First-principles data

Q: What does r2SCAN give for an O atom (bonded to 3 In; 2.66 Å from the defect) at an O vacancy holding one H (charge +1; as H on metal; the missing O was bonded to 3 In and 1 Ga; nearest metals Ga at 1.9 Å, In at 2.2 Å, In at 2.4 Å, In at 2.6 Å and Ga at 3.6 Å) in amorphous InGaZnO4 (a-InGaZnO4) (remark: not checked against measurements; a learned potential made the glass; without the cell's charged background, about 0.2 eV higher per unit of positive charge; with the core hole its sign may differ)?
A: The initial-state O 1s binding-energy shift (relative to its element's mean in the defect-free film) is 0.07 eV and the initial-state O 1s binding-energy shift (relative to the same atom without the defect) is 0.35 eV.